First-principles data

[B3LYP-D4/C-PCM with 12 explicit outer waters] [Ge(C6H4O2)(OH)3]⁻ anion in water, trigonal bipyramidal, singlet, ligand bound by 2 phenolic O; ligand, in any protonation state: catecholate: mean bond length from Ge to the ligand's phenolic O = 1.913 Å, mean Ge–O(hydroxo) distance = 1.822 Å, nHB donated to outer-shell waters = 3, no. of H-bonds accepted from outer H₂O = 7